HfZrO4 (Pc), C on O's site next to Sr on Hf's site, polar orthorhombic phase, Hf and Zr in alternate (001) planes, charge +1, spin 1/2, on the O site with 2 Hf and 2 Zr at a mean 2.19 Å, about C1 symmetry, nucleus: Sr with 7 O at 2.26 to 3.08 Å, part of the defect, 3.13 Å from the atom with the most spin
functional: HSE
remark: this charge is never the stable one; the isotropic part lacks core polarization
⁸⁷Sr principal hyperfine coupling constant of smallest magnitude: 0.43 MHz
principal HFCC A(⁸⁷Sr), intermediate in magnitude: 0.61 MHz
⁸⁷Sr principal hyperfine coupling constant of largest magnitude: 0.68 MHz

tetragonal SrTiO3, Au-on-Ti substitution, charge 0, spin 1/2, about C1 symmetry, nucleus: Sr with 12 O at 2.62 to 2.97 Å, 3.38 Å from the atom with the most spin
functional: HSE
remark: this charge is never the stable one; some of the distortion may be the host's own; the isotropic part lacks core polarization
⁸⁷Sr principal hyperfine coupling constant of smallest magnitude: 0.69 MHz
principal HFCC A(⁸⁷Sr), intermediate in magnitude: 0.75 MHz
⁸⁷Sr principal hyperfine coupling constant of largest magnitude: 0.76 MHz

ferroelectric orthorhombic HfO2, defect pair of a F-on-O substitution and a Sr-on-Hf substitution, charge 0, spin 1/2, on the O site with 3 Hf at a mean 2.10 Å, about C1 symmetry, nucleus: Sr with 7 O at 2.31 to 3.04 Å and 1 F at 2.44 Å, part of the defect, 2.33 Å from the atom with the most spin
functional: HSE
remark: this charge is never the stable one; the electron may be partly the host's own; the isotropic part lacks core polarization
⁸⁷Sr principal hyperfine coupling constant of smallest magnitude: -12.0 MHz
principal HFCC A(⁸⁷Sr), intermediate in magnitude: -12.1 MHz
⁸⁷Sr principal hyperfine coupling constant of largest magnitude: -33.2 MHz